First-principles data

[MACE-MPA-0 (machine-learned potential)] Y2MnCoO6 in P-6m2 (remark: not the ground state): elastic tensor component C44 = 88.90 GPa
[PET-OMAD-S+D3(BJ) (machine-learned potential)] ScInN2 in R-3m: elastic tensor component C44 = 94.30 GPa